Simulation summary

formula & symmetry & system & theory & remark & result \\
\hline
rhombohedral In$_{3}$AlO$_{6}$ & R3 & (0001) in-plane biaxial strain of -1.2% & PBEsol & - & volume 11.4 Å³/atom \\
GeSiN2O & Cm & -1.5% uniaxial strain along [010] & PBE & - & energy relative to the unstrained cell 2.046 meV/atom; uniaxial stress, positive in tension -3.154 GPa \\
lacunar spinel Mo$_{4}$GaSe$_{8}$ & - & - & PBE & doubtful: it includes the strain energy of another functional's geometry & formation energy -0.56 eV/atom \\
trigonal MoNb$_{5}$CN$_{5}$ & P3m1 & at a pressure of 8 GPa & PBEsol & - & density of states within about 0.4 eV of the Fermi level 0.476 states/eV per atom \\